Within RPBE, Al1 As1 (+0.75% uniaxial strain along [111]) is found to have a calculated VBM–CBM gap of 1.57 eV. When unstrained Al1 As1 (cubic, F-43m) is measured, the band gap is 2.16 eV (indirect).
Rb2 S1 in No. 62 was studied in DFT-r2SCAN, where its calculated VBM–CBM gap equals 2.59 eV.
Al2 Ga3 In1 N3 P3 in No. 157 (+1.5% biaxial strain in the (11-20) plane) was studied in MS2, where its calculated VBM–CBM gap equals 0.00 eV.
Within PBE0@PBE, S1 Se1 Zn2 in No. 156 (P3m1 order with 25% unlike pairs) is found to have a calculated VBM–CBM gap of 3.07 eV.